Calculated properties

At the r2SCAN level, a Si dangling bond (backed by two Si and one Ge, a centre of the Pb family) near the interface of SiO2 on Si0.5Ge0.5(001) pseudomorphic to Si (0.9 Å into the Si0.5Ge0.5 from interface 1, total charge +1, reaction: Si-H + H on an anion → bare Si + H2) (remark: one path at one site in one model; the reactants have a lower arrangement; a lower spin state wasn't relaxed; the same calculation in HSE06 missed its lab check) shows an energy of the initial state relative to the neutral dangling bond alone, H2 in the gas and a hole at the valence edge of Si0.5Ge0.5 of 0.38 eV.